DFT results

indium gallium zinc oxide (InGaZnO₄) in P2/m, monoclinic, Se_O defect, cation-ordered structure, O site coordinated by 1 Ga + 3 In, average distance 2.15 Å, total magnetic moment 0 μB for q = +6 and 1 μB for q = +5, metastable configuration for q = +6 by HSE06 (remark: it has rearranged away from the named sites; the same atoms are lower as another defect; a lower electronic state was found; one charge is never the lowest (negative U); an unsure charge correction; one vibration describes it poorly; from an extrapolated curve; such values missed their lab check) → S (q = +5, from the q = +6 geometry) 87